With r2SCAN meta-GGA, we obtain for an O atom (bonded to 2 W at 2.08 to 2.23 Å, 1 Hf at 2.17 Å and 1 La at 2.79 Å; bonded to the added La; 1.7 Å into the monoclinic HfO2(010) from the electrode's outer plane) at La on Hf's site (2.7 Å into the monoclinic HfO2(010) from the electrode's outer plane) in a stack of monoclinic HfO2(010) between W(110) electrodes with 5.6 more O per nm² (remark: one small model of the interface; includes a wider rearrangement of the stack; atoms move off their sites) a ground-state Bader charge of O of -1.29 e and an electron gain on the core-hole atom in bands within about 1 eV of the Fermi level of -0.03.
Calculations on the B_Si–Cu_i center in alpha-quartz SiO2 (net spin 1 μB at charge -1 and 0 μB at charge -2, in a metastable form at charge -2) with HSE06 hybrid DFT (remark: one charge is never the lowest (negative U); such barriers missed their lab check, and real ones can be far lower) yield a classical activation energy for electron capture at charge -1, from the CC diagram of 0.01 eV and an electron capture barrier from Marcus theory (initial charge state -1) of 0.01 eV.
With HSE06 on r2SCAN geometries, we obtain for a Zn atom (bonded to 4 O; 3.41 Å from the defect) at an O vacancy holding two H (charge 0; as two H on metals; the missing O was bonded to 1 In and 3 Zn; nearest metals Zn at 1.8 Å, In at 1.8 Å, Zn at 2.2 Å, Zn at 2.7 Å and In at 3.2 Å) in a-InZnO (In:Zn = 1:2) (remark: such values missed their lab check; a learned potential made the glass) a ⁶⁷Zn C_Q of 15.7 MHz.
With HSE06 hybrid DFT, we obtain for Al_La in cubic La2O3 (on the 24d site with 6 O neighbours at a mean 2.45 Å, with the pure elements as reservoirs) (remark: a hybrid suits this metal reservoir poorly; not checked against measurements) a formation energy (EF = Eg/2) of 3.13 eV, a lowest-formation-energy charge state at midgap of 0.00 e, a formation energy (charge +2, Fermi level at VBM) of 0.55 eV, a formation energy (charge 0, Fermi level at VBM) of 3.13 eV, a formation energy (charge -1, Fermi level at VBM) of 7.65 eV and a formation energy (charge -2, Fermi level at VBM) of 12.42 eV.
Calculations on the gas-phase reaction TiF(OMe)3 → Ti(OMe)3 + F with a collision-limit estimate on r2SCAN-D4//PBE0-D3(BJ) (remark: not checked against measurements) yield a log10 k∞ (s⁻¹), upper bound, 200 °C of -46.8, a log10 k∞ (s⁻¹), upper bound, 300 °C of -35.5 and a log10 k∞ (s⁻¹), upper bound, 400 °C of -27.5.
Calculations on the N_O–Si_Hf center in HfSiO4 [I41/amd] (charge -2, spin 1/2, about C1 symmetry, nucleus: N with 2 Si at 1.65 to 1.68 Å and 1 Hf at 2.15 Å, part of the defect, 1.68 Å from the atom with the most spin) with HSE06 hybrid DFT yield a smallest-magnitude principal value of the ¹⁴N hyperfine tensor of 20.1 MHz, a ¹⁴N A-tensor eigenvalue of intermediate magnitude of 20.4 MHz, a ¹⁴N hyperfine A-tensor eigenvalue with the largest absolute value of 30.9 MHz and a core-polarization contribution to the ¹⁴N isotropic hyperfine coupling constant of -2.96 MHz.
With LAK on r2SCAN geometries, we obtain for a metal with a share of the trapped electrons at interstitial H (charge -1; with two electrons trapped on metals) in amorphous phase of In-Ga-Zn-O with 5:1:3 cation stoichiometry (remark: such values missed their lab check; a learned potential made the glass; most sites may ionize in a larger cell; most sites include a lasting rearrangement of the glass; most sites are probably less stable than at charge +1) a ⁶⁷Zn QCC magnitude (C_Q), avg. of 7 sites where the metal is Zn of 18.4 MHz, a minimum magnitude of the ⁶⁷Zn quadrupolar coupling constant C_Q over 7 sites where that atom is Zn of 11.0 MHz, an upper end of the range of ⁶⁷Zn C_Q magnitudes across 7 sites occupied by zinc of 23.4 MHz and a SD (1σ) of abs(C_Q) for ⁶⁷Zn over 7 Zn sites of 5.3 MHz.
With DFT (PBEsol), we obtain for the band of the wag of SiH2 bonded to N and O (mixed with the scissor of SiH2 bonded to N and O; one mode per cell) at the reacting site before the step O-H* + O-SiH2(NEt2)* → (O)2SiH2* + HNEt2 (earlier: SiH2(NEt2)2 binds at O-H and loses NEt2 as HNEt2) on amorphous InGaZnO4 with a surface OH density of 6.9 nm⁻² (1.2 nm² cell) (remark: such values missed their lab check in r2SCAN+rVV10; one small patch, and a learned potential made the glass) a harmonic frequency of 909 cm-1.
With r2SCAN meta-GGA, we obtain for the N_O–Cu_i center in sapphire (Al2O3) (charge 0) a Q_Al (Bader, single atom at r = 1.8 Å from the defect centre) of 2.49 e, an avg. Bader charge (2 Al sites, 2.1 Å from defect center) of 2.50 e, a Q_O (Bader, single atom at r = 2.3 Å from the defect centre) of -1.65 e, an avg. Bader charge (3 O sites, 2.4 Å from defect center) of -1.65 e, a Q_Al (Bader, single atom at r = 2.7 Å from the defect centre) of 2.51 e and an avg. Bader charge (2 O sites, 2.8 Å from defect center) of -1.69 e.
Calculations on gaseous PtMe (name: methylplatinum) with binary-encounter-Bethe (BEB) theory on G0W0 levels//ωB97X-D3(BJ) (remark: not checked against measurements) yield a peak value of the total electron ionisation cross-section Q_ion of 11.9 Å² and an incident electron energy at maximum ionization cross section of 68 eV.
With rev-vdW-DF2//r2SCAN+rVV10, we obtain for the etch step *PH2 + *PH → *P + PH3(g) (PH3 forming from PH2 and a neighbouring PH; once the site has reacted with 3 HBr) on clean InP(110) surface (1.47 nm² cell) (remark: not checked against measurements; a higher saddle may lie on the way; the initial surface may have a lower form; the reference surface relaxed to a lower form; the saddle covers only a later part of the step; the saddle covers only part of the step) a reverse barrier from the adsorbed products of 0.26 eV.
With DFT (PBEsol), we obtain for F randomly substituted for N in ZrN [Fm-3m] (12.0 per 100 lattice sites, or 24% of the N sites) (remark: many defects may have changed form on relaxing) a smallest nearest-neighbour separation between fluorine atoms of 2.19 Å, a d_min(F–N) of 2.37 Å, a d_min(F–Zr) of 2.03 Å, a smallest nearest-neighbour separation between nitrogen atoms of 3.04 Å, a d_min(N–Zr) of 2.05 Å and a smallest nearest-neighbour separation between zirconium atoms of 2.84 Å.
With HSE06 hybrid DFT, we obtain for Mn on Si's site in Si2N2O [Cmc21] (net spin 3 μB at charge 0 and 4 μB at charge -1) (remark: such energies were too low in their lab check) a vertical emission energy for radiative electron capture at charge state 0 of 3.48 eV, a vertical absorption energy for exciting an electron from the defect at charge -1 to the conduction band of 5.41 eV, a photon energy of vertical emission on hole capture at charge -1, if radiative of 1.19 eV and a Franck-Condon photoionization energy for hole release from charge 0 of 3.12 eV.
With PBEsol ΔSCF on HSE06 geometries, we obtain for a Ga atom (bonded to 4 O at 1.81 to 1.89 Å; 2.2 Å from the defect's centre; 4.4 Å into the amorphous InGaZnO4 from the interface) at a Ga vacancy with added 2 H (charge -1; 2.4 Å into the amorphous InGaZnO4 from the interface) in a stack of a-SiO2-coated a-InGaZnO4 (remark: atoms' shifts narrowly missed their lab check; one small model of the interface; includes a wider rearrangement of the stack; atoms move off their sites) a XPS binding-energy shift of Ga 2p from the same atom's defect-free value of -0.01 eV, a Ga 2p initial-state shift referenced to the same atom without the defect of -0.07 eV and a final-state (screening) contribution to the Ga 2p binding energy shift relative to the same atom in the defect-free structure of 0.06 eV.
Calculations on Al(iPr-amd)Cl2* → AlCl2* + iPr-amd* on Al-terminated Ni2Al3(10-11) (iPr-amd: N,N'-diisopropylacetamidinate) with r2SCAN+rVV10//rev-vdW-DF2 (remark: the same calculation in rev-vdW-DF2 missed its lab check) yield a reaction barrier measured from the adsorbed reactant of 0.78 eV and a transition-state energy referenced to the vapour-phase reactant of -1.04 eV.
Calculations on the reaction HfI4(g) + SiHCl3(g) → Hf(SiCl3)I3(g) + HI(g) with CCSD(T)//ωB97X-D3(BJ) (remark: not checked against measurements; an atom bridges the metal and another atom in the product) yield an enthalpy change of the reaction at 298 K of 181.1 kJ/mol.